{"formula": "Ir8Pt", "sg": "I4/mmm, tetragonal", "case": "(100)-oriented surface, 4.1-Å-thick slab", "xc": "DFT-HSE06", "electron work function [eV]": 4.5}
{"formula": "IrPtSi4", "sg": "Fddd", "case": "Sb substituting for Si, 1 in 16", "xc": "DFT-HSE06", "mean density of states in a window of roughly ±0.4 eV centred on EF [states/eV per atom]": 0.156}
{"formula": "Mg2C (magnesium methanide)", "sg": "Fm-3m, cubic", "case": "Se-on-Mg substitution (Se_Mg), with 6.25% selenium", "xc": "MGGAC", "calculated widest band gap in the vicinity of the Fermi level [eV]": 0.758, "calculated HOMO-LUMO gap [eV]": 0.758}
{"formula": "YbBr2 (ytterbium dibromide)", "sg": "Pbcn, orthorhombic", "xc": "DFT-HSE06", "remark": "doubtful", "calculated E_gap [eV]": 3.1}
{"formula": "InGa2Te3", "sg": "C2/m, monoclinic", "xc": "rev-vdW-DF2", "hole effective mass mh* harmonically averaged over directions [m0]": 0.257}
{"formula": "La2Ta2O5Se2", "sg": "I4/mmm, tetragonal", "case": "(101)-oriented surface, 12.0-Å-thick slab", "xc": "DFT-PBEsol", "mean density of states in a window of roughly ±0.2 eV centred on EF [states/eV per atom]": 0.358}
{"formula": "Mg2RuCoSb2", "sg": "C2/c", "case": "neutral Co vacancy, 24-atom cell", "xc": "DFT-PBEsol", "mean outward relaxation of the nearest neighbours around the defect [Å]": -0.009, "maximum displacement of a host atom from its unrelaxed position [Å]": 0.099}
{"formula": "BaMgS2", "sg": "Pmmn, orthorhombic", "case": "(001)-oriented surface, 9.4-Å-thick slab", "xc": "WC", "E_vac − E_VBM [eV]": 4.4}
{"formula": "Hf2Nb2C3", "sg": "C2/m, monoclinic", "case": "(001)-oriented surface, 5.3-Å-thick slab", "xc": "DFT-PBEsol", "γ_surf [J/m^2]": 2.6}
{"formula": "SiAs2 (silicon diarsenide)", "case": "neutral missing Si atom (v_Si) (site 2 of 2) in a sheet, 48-atom simulation cell", "xc": "DFT-r2SCAN", "calculated HOMO-LUMO gap [eV]": 0.475}
{"formula": "RbCu2Br3", "sg": "Cmcm, orthorhombic", "case": "neutral missing Br atom (v_Br) (5-fold site), 24-atom simulation cell", "xc": "r2SCANh", "calculated HOMO-LUMO gap [eV]": 1.083, "total magnetic moment per cell [Bohr magnetons]": 1, "largest local magnetic moment (spin contribution) [Bohr magnetons]": 0.124}
{"formula": "A-type yttrium(III) oxide", "sg": "P-3m1, trigonal", "case": "Ag-on-Y substitution (Ag_Y), on 1 of 12 sublattice sites", "xc": "DFT-r2SCAN", "unit cell dimension a [Å]": 3.647, "unit-cell edge length c [Å]": 5.870, "average bond length at the dopant site (7 nearest neighbors) [Å]": 2.432, "relative change in volume per atom [%]": -0.117}
{"formula": "HfSn3O8", "sg": "P2, monoclinic", "case": "N-on-O substitution (N_O) (site 4 of 4), on 1 of 16 sublattice sites", "xc": "DFT (LDA)", "calculated HOMO-LUMO gap [eV]": 0.920}
{"formula": "Nb2VN3", "sg": "R32, rhombohedral", "case": "neutral antisite vanadium on the Nb sublattice, 24-atom simulation cell", "xc": "LAK", "mean density of states in a window of roughly ±0.4 eV centred on EF [states/eV per atom]": 0.149}
{"formula": "CoAlCl6", "sg": "C2, monoclinic", "case": "2D form, 3L", "xc": "rVV10", "E_vac − E_VBM [eV]": 7.0}
{"formula": "thortveitite-type indium digermanate", "case": "Cu-on-Ge substitution (Cu_Ge), on 1 of 6 sublattice sites", "xc": "r2SCAN+rVV10", "remark": "doubtful", "calculated widest band gap in the vicinity of the Fermi level [eV]": 1.311, "experiment": "undoped In2Ge2O7 (C2/m): band gap 4.43 eV"}